DFT results

Task: estimate the PBEsol result for the (001) surface plane of S phase (Al$_{2}$CuMg) (10.6 Å thick film).
Answer: specific surface energy 1.6 J/m2

Task: estimate the PBE result for a (110) film of YScN2 (about 10 Å thick ({100} on the underlying cubic axes), with Ga for the outermost Y).
Answer: ionisation energy 4.7 eV

Experimentally, TiO2 (rutile, P42/mnm) has a mean surface energy of 2.2 J/m² (anhydrous surface).
Q: What does PBE give for the (110) surface plane of TiO$_{2}$(B) (space group C2/m) (10.7 Å thick film) (remark: doubtful: it includes the strain energy of another functional's geometry)?
A: The specific surface energy is 0.5 J/m2.

Q: What does PW91 give for the ordered Cd$_{0.5}$Zn$_{0.5}$Te (11$\bar{2}$0) surface (space group R3m) (4.5 Å thick film)?
A: The computed band gap E$_{g}$ is 2.3 eV.